DFT-LDA run on TiCrRu2Ir4 intermetallic (space group P4/mmm) (remark: doubtful: it includes the strain energy of another functional's geometry) finished: energy of mixing from TiCrIr6 and TiCrRu6 in the P4/mmm structure = -41.41 meV/atom